Calculations on Ge2SeTe (Pmn21) (+1.12% shear strain between [001] and [010]) with LDA yield an electron effective mass m* of 0.32 mₑ.
With PBE+D3(BJ), we obtain for SnGe5N8 (R-3m, no. 166) ((11-20)-plane biaxial strain: -2.4%) an electron effective mass m* of 0.27 mₑ.
With PBE, we obtain for germanium oxide (Pnma, no. 62) an electron effective mass m* of 0.38 mₑ.
With GLLB-SC, we obtain for GeSi2O6 (C222) (+0.5% uniaxial strain along [100]) an electron effective mass m* of 0.60 mₑ.
Calculations on 8H-carborundum (uniaxial [0001] strain of -4.5%) with GFN1-xTB (tight binding) yield an electron effective mass m* of 0.54 mₑ. In experiments on unstrained SiC (phase not stated), the electron mass is 0.6 m_e (mean value).
Calculations on Zr2N2S (P63/mmc) (+3% uniaxial strain along [1-100]) with PBEsol yield an electron effective mass m* of 0.44 mₑ.
With LDA, we obtain for MgBaTe4 (P2_1/c, no. 14) an electron effective mass m* of 0.38 mₑ.
Calculations on AuNaC2N2 (R-3, no. 148) ((0001)-plane biaxial strain: +0.5%) with PBEsol yield an electron effective mass m* of 0.21 mₑ.
Calculations on ZnCdSe2 (P3m1) (+3.6% biaxial strain in the (0001) plane) with r²SCAN yield an electron effective mass m* of 0.10 mₑ.
With WC, we obtain for cristobalite-type BPO4 (I-4) an electron effective mass m* of 0.58 mₑ.
With r²SCAN, we obtain for ScSb2FeO6 (R3m, no. 160) (remark: doubtful) an electron effective mass m* of 3.10 mₑ.
Calculations on ScCsSeTe (Pmm2, no. 25) with PBEsol (remark: doubtful) yield an electron effective mass m* of 1.58 mₑ.
With PBE+U, we obtain for TaLiF3 (R-3, no. 148) (remark: doubtful) an electron effective mass m* of 0.21 mₑ.
Calculations on ZnCd4MgTe6 (Cm, no. 8) with GLLB-SC yield an electron effective mass m* of 0.11 mₑ.
Calculations on MgSnO3 (R3m) with PBE yield an electron effective mass m* of 0.19 mₑ.
With PBEsol, we obtain for Pb2MgS2Se (Imm2, no. 44) an electron effective mass m* of 0.22 mₑ.